DFT results

solid Ga(C7H9N)Cl3 (C7H9N has SMILES Cc1cncc(C)c1), molecular crystal, space group P-1, 2 formula units per primitive cell by rev-vdW-DF2 (remark: this method missed its lab check on differences between like compounds; probably too high, as the crystal has no thermal expansion or disorder; a very soft mode may overstate the entropy and pressure) => sublimation entropy at 298 K and 1 bar 227 J/(mol K)